Calculated properties

| compound | space group | method | plasma frequency [eV] | rms Fermi velocity [×10⁵ m/s] | resistivity times mean free path [×10⁻¹⁶ Ω m²] | spin polarisation of current [%] |
|---|---|---|---|---|---|---|
| Y₄FeGa₁₂ | Im-3m, #229 | DFT (r2SCAN) | 4.06 | 6.39 | 20.4 | -21 |